Simulation summary

Q: What does r²SCAN+rVV10 give for NaSr₂InCl₆ (space group R3, #146)?
A: The ΔE_hull is 82 meV atom⁻¹, the cohesive energy is 3.86 eV per atom and the density is 2.85 g/cc.

Q: What does r²SCAN+rVV10 give for Be(NH₃)₂F₂ (space group P2₁/c, #14)?
A: The C44 is 5.5 GPa, the C55 is 12.0 GPa, the C66 is 10.4 GPa, the C15 is 3.1 GPa, the C25 is -1.6 GPa and the C35 is 7.6 GPa.

Task: estimate the r2SCAN result for TiCo₄Ga (space group F4̄3m, #216).
Answer: n(Ga 4p) per atom summed over filled states 2.8 and centre of gravity of the occupied Ga 4p states with respect to the Fermi energy -3.90 eV

Task: estimate the r2SCAN result for PrPdGa (space group Pnma, #62).
Answer: C11 115 GPa, C12 60.2 GPa, C13 71.2 GPa, C22 139 GPa, C23 91.6 GPa and C33 117 GPa

Q: What does r2SCAN give for Y₃(BO₃)S₃ (space group P1̄, #2)?
A: The C11 is 166 GPa, the C12 is 62.7 GPa, the C13 is 74.8 GPa, the C22 is 178 GPa, the C23 is 70.4 GPa and the C33 is 166 GPa.

Q: What does r²SCAN shifted to the HSE06 gap+SOC give for LiBiSe₂ (space group R3̄m, #166)?
A: The long-wavelength index of refraction is 3.65, the electronic dielectric constant is 13.3, the real refractive index (589 nm) is 4.34, the optical birefringence (λ → ∞) is 0.211, the Δn at 589 nm is 0.085 and the direct optical absorption onset E_onset at 1 μm⁻¹ is 0.99 eV.

Task: estimate the r2SCAN result for YCuTeS (space group P2₁/c, #14).
Answer: B_0 66 GPa

Q: What does r2SCAN give for V₄ZnAlC₂ (space group P6̄m2, #187)?
A: The shortest V–C bond length is 1.99 Å, the shortest V–Al bond length is 2.73 Å and the shortest V–Zn bond length is 2.73 Å.